Calculated properties

At the ωB97M-V//ωB97X-D3(BJ) level, the gas-phase reaction MoO2Br2 + SiF(OSiH3)3 → MoO(OSi(OSiH3)3)Br2F (second reactant: a molecular model of a fluoride; surface modeled: silica) (remark: not checked against measurements; the new group bends back onto the metal, which a surface may not allow) shows a reaction enthalpy ΔH_r (298 K) of -2.1 kJ mol⁻¹, a reaction free energy ΔG at 100 °C and 1 bar of 74.8 kJ mol⁻¹, a reaction free energy ΔG at 200 °C and 1 bar of 95.3 kJ mol⁻¹, a reaction free energy ΔG at 300 °C and 1 bar of 115.6 kJ mol⁻¹ and a reaction free energy ΔG at 400 °C and 1 bar of 135.6 kJ mol⁻¹.
According to r2SCAN+rVV10, N2H4 adsorbed on H-terminated Si(100)-(2×1) with one H per dimer atom (undissociated, 0.85 molecules/nm²) has an adsorption-induced deformation energy of the surface of 0.01 eV, an adsorbate preparation energy of -0.01 eV, an adsorbate-surface interaction energy relative to the deformed fragments of -0.31 eV, a nonlocal vdW term of the adsorption energy of -0.16 eV, an adsorption-induced change in zero-point energy of 0.03 eV and a maximum adsorbate vibrational wavenumber (harmonic approximation) of 3532 1/cm.
According to GGA-PBEsol, Re_Al in ruthenium aluminide (RuAl) (Pm-3m, no. 221) (remark: not checked against measurements) has a ΔE_f relative to the most stable Re site (Ru-rich limit set by E_f = 0 for a native defect) of 0.00 eV, a ΔE_f relative to the most stable Re site (Al-rich limit set by E_f = 0 for a native defect) of 0.00 eV and a formation energy relative to the most stable Re site, at the midpoint of the chemical potential range of 0.00 eV.
According to HSE06 + Boltzmann transport with a constant mean free path, Ni3Ti-type TiPt3 (at the r2SCAN equilibrium geometry) (remark: the same calculation in r2SCAN missed its lab check) has an ordinary R_H (B ∥ a, B → 0, 295 K) of -9.85 ×10⁻¹⁰ m³/C, a low-field ordinary R_H (295 K, H ∥ c) of 81.9 ×10⁻¹⁰ m³/C and a direction-averaged ordinary low-field Hall coefficient R_H at 295 K (negative for electrons) of 20.7 ×10⁻¹⁰ m³/C.